- AuBi, slab model of the (10-10) surface, ~12 Å thick, outermost Bi replaced by Sb: DFT-r2SCAN electron work function 4.46 eV
- ordered Sc0.2In0.6Al0.2N in Imm2, (100) surface plane, 6.9 Å thick film: DFT (LDA) E_vac − E_CBM 4.45 eV
- Cs2NbClI5 in I4mm, neutral Cl vacancy (VCl), 36 atoms/cell: DFT-PBEsol density of states N(E) averaged over approximately EF ± 0.4 eV 0.787 states/eV per atom
- MnFe3CoNi in P4mm, (110) surface, 6.9 Å film: DFT-PBEsol (remark: doubtful) electron work function 4.72 eV
- Cs3PS3 in R3m, neutral P-on-S antisite, 28-atom cell: DFT-r2SCAN (remark: doubtful) computed largest gap near EF 1.241 eV
- Ba2WInO6 in Fm-3m, Cs substitutional on Ba (CsBa), on 1 of 8 sublattice sites: BLYP (remark: doubtful: it includes the strain energy of another functional's geometry) energy of substitution 1.62 eV
- Cu2HgSiSe2Te2 in C2, Cl substitutional on Se (ClSe), on 1 of 8 sublattice sites: DFT-r2SCAN cell length a 12.70 angstrom, lattice constant b 6.091 angstrom, c 6.034 angstrom, ⟨d⟩ from the doped site to its 4 NNs 3.090 angstrom, relative variation of the volume per atom 2.930 %
- Pt2CuAl in P4/mmm, In substitutional on Cu (InCu), with 25% indium: DFT-r2SCAN cell length a 4.001 angstrom, c 3.586 angstrom, ⟨d⟩ from the doped site to its 12 NNs 2.801 angstrom, relative variation of the volume per atom 4.364 %